First-principles data

Q: What does DFT-r2SCAN give for an O atom (bonded to 1 In and 3 Ga; 3.99 Å from the defect) at an O vacancy (charge +2; the missing O was bonded to 2 In and 2 Ga; nearest metals Ga at 2.2 Å, In at 2.4 Å, In at 2.5 Å, Ga at 3.0 Å and Ga at 3.3 Å) in amorphous multicomponent oxide with In, Ga and Zn cations in a mole ratio of 2:3:1 (remark: not checked against measurements; a learned potential made the glass; without the cell's charged background, about 0.2 eV higher per unit of positive charge; with the core hole its sign may differ)?
A: The initial-state O 1s binding-energy shift (relative to its element's mean in the defect-free film) is 0.75 eV and the initial-state O 1s binding-energy shift (relative to the same atom without the defect) is 0.24 eV.

Q: What does DFT-PBEsol give for As atom migration along the coincidence-matched Rh(111)/TiN(111) heterointerface with Ti-terminated TiN (periodic interface cell with 16:13 surface cells, 13.9° between the lattices, TiN strain -0.4% × -0.4%) (remark: the same calculation in r2SCAN missed its lab check; an idealized interface)?
A: The migration barrier of the pair of substitutional As and a vacancy on Rh sites (along [-101]) is 1.93 eV and the migration barrier of the pair of substitutional As and a vacancy on Rh sites (along [1-21]) is 1.93 eV.

Q: What does rev-vdW-DF2 on r2SCAN+rVV10 geometries give for the reaction Si-C + HCl → Si-Cl + H-C of one molecule with one Si-C bond in amorphous SiOCN with 11% H (modelled as Si40O40N18C10H14) (at one 1.98 Å bond picked for a low product, with the attacked Si bonded to 2 O, 1 N and 1 C, and the leaving C to 2 H and 2 Si at angles of 97°, 109° and 140° to the bond) (remark: the same calculation in r2SCAN+rVV10 missed its lab check on reaction energies; the glass is a bond-switching model)?
A: The reaction energy (from the free gas and the empty glass, negative if favourable) is -2.26 eV.

Q: What does r2SCAN with half a core hole give for an O atom (neighbours Ga at 1.86 Å (which has 4 O), Zn at 2.02 Å (4 O), Zn at 2.03 Å (4 O), Zn at 2.11 Å (4 O)) in amorphous multicomponent oxide with In, Ga and Zn cations in a mole ratio of 1:3:6 (pristine structure from quench run 8, 1 eV line broadening, absolute energy scale set by the measured peak of ZnO) (remark: not checked against measurements; a learned potential made the glass)?
A: The peak cross-section of the O K-edge absorption (1st of 4 peaks) is 1.26 Mb, the peak cross-section of the O K-edge absorption (2nd of 4 peaks) is 1.60 Mb, the peak cross-section of the O K-edge absorption (3rd of 4 peaks) is 0.45 Mb and the peak cross-section of the O K-edge absorption (4th of 4 peaks) is 0.56 Mb.